{"formula": "intermetallic La4Pt2AuPb", "sg": "Pmm2, orthorhombic", "xc": "r2SCAN+rVV10+SOC", "DOS near E_F (about ±0.4 eV) [states/eV per atom]": 0.705}
{"formula": "NiAg2CuO4", "sg": "P2/m", "case": "Pt substituting for Ni, 1 in 4", "xc": "vdW-DF", "DOS near E_F (about ±0.4 eV) [states/eV per atom]": 0.549}